crystal & space group & theory & ΔH$_{f}$ [eV atom⁻¹] \\
\hline
tetragonal Fr$_{2}$NaLiTe$_{2}$ & P$\bar{4}$m2, #115 & r2SCAN & -1.20 \\
monoclinic Co$_{3}$Cu$_{2}$Al & C2/m, #12 & SevenNet-0 (machine-learned potential) & -0.05 \\